Computed values

Within r2SCAN, Sr2PtCo3 (R-3m) is found to have an average volume per atom of 18 A^3/atom.

AgGa4AlSe8 (P-42m) was studied in r2SCAN, where its average volume per atom equals 25 A^3/atom.

Within HSE06, PbLaNaSeTe2 (Cmcm) is found to have an average volume per atom of 31 A^3/atom.

Within LDA, Ag2CdSiSSe3 (Cm) is found to have an average volume per atom of 23 A^3/atom.

Within PET-MAD-S 1.6 (machine-learned potential), Cu3Au3As2 (Fmmm) is found to have an average volume per atom of 26 A^3/atom.

AlGa3TiO8 (Cm) (at 15 GPa) was studied in PET-MAD-S 1.6 (machine-learned potential), where its average volume per atom equals 10 A^3/atom.

Within r2SCAN, YAgZrS4 (Imma) is found to have an average volume per atom of 24 A^3/atom.

Within PBEsol, InBPSb (P2_1/m) is found to have an average volume per atom of 21 A^3/atom.

Within HSE12s, SrLaPd2Sb2 (P-3m1) is found to have an average volume per atom of 26 A^3/atom.

Within r2SCAN, In4AsBi3 (R3m) is found to have an average volume per atom of 36 A^3/atom.

HfSnO (P3m1) was studied in PBEsol, where its average volume per atom equals 20 A^3/atom.

Within LDA, Tl2HgSiSe4 (I-42m) (at 0.5 GPa) is found to have an average volume per atom of 25 A^3/atom.